First-principles data

HISS run on near-interface O vacancy with both H and F added, for a-Al₂O₃ on a-InGaZnO₄, in the amorphous Al₂O₃, 0.4 Å away from interface 2 (remark: one site in one model; one charge is only metastable; includes a wider rearrangement of the stack; the same calculation in HSE06 missed its lab check) finished: (+2/+1) charge transition level above the VBM of amorphous InGaZnO₄ = 4.37 eV, (+2/0) charge transition level above the VBM of amorphous InGaZnO₄ = 3.65 eV